DFT results

| formula | symmetry | system | theory | remark | result |
|---|---|---|---|---|---|
| HfAgZn | - | slab cut parallel to the (100) plane, thickness ≈ 8 Å, indices referred to the ordered cell | HSE06 hybrid DFT | - | theoretical bandgap 0.00 eV |
| WMoS2Se2 | Pmm2 | F incorporated on the S sublattice (next to 1 Mo and 2 W), site fraction 1/8 | MS-PBEl | - | net spin magnetic moment per cell 1.001 μB; largest single-site spin moment (m_max) 0.740 μB |
| Mn(dca)2 | P4_2/mnm | B incorporated on the C sublattice, x_B = 6.25% | r2SCAN meta-GGA | not the ground state | net spin magnetic moment per cell 19 μB; largest single-site spin moment (m_max) 4.342 μB |
| Mg3Au2InGe3 | Cm | - | r2SCAN meta-GGA | doubtful: it includes the strain energy of another functional's geometry | mixing enthalpy with respect to C2/m Mg3Au2Ge4 and C2/m Mg3Au2In4 -12.97 meV/atom |
| Na2MnGeO4 | Pc | Sb incorporated on the Mn sublattice, site fraction 1/4 | r2SCAN meta-GGA | - | substitution energy E_sub 4.08 eV |
| vanadium tetraphosphide | - | slab cut parallel to the (001) plane, thickness ≈ 8 Å, Sb substituted for the outermost P | r2SCAN meta-GGA | - | DOS near EF (about ±0.2 eV) 0.371 states/eV per atom |
| InAt3 | C2/m | - | MS-B86bl | - | theoretical minimum direct energy gap 1.333 eV |
| FeRhCo2N | P2/m | P incorporated on the N sublattice, site fraction 1/6 | r2SCAN meta-GGA | - | DOS near EF (about ±0.4 eV) 0.662 states/eV per atom; spin polarization near EF -57.04 %; net spin magnetic moment per cell 42.27 μB; largest single-site spin moment (m_max) 3.218 μB |
| ZrNb2VN4 | Imm2 | (100) surface, 5.9 Å film | r2SCAN+SOC | - | electron work function 3.73 eV |
| MnFeCoNi(100) surface | I-4m2 | t_film = 6.9 Å | HSE06 hybrid DFT | doubtful: it includes the strain energy of another functional's geometry | E_surf 1.06 J/m2 |
| PdSnSe4 | - | 2D slab | DFT (PBEsol) | - | cell length a 3.750 Å; cell parameter along the b axis 6.444 Å; thickness d from the bottommost to the topmost atom 3.015 Å |
| rock salt potassium hydride | - | neutral K vacancy, 32-atom simulation cell | r2SCAN meta-GGA | - | mean radial displacement of the defect's first coordination shell (positive outward) 0.186 Å; max. displacement of host atoms 0.186 Å |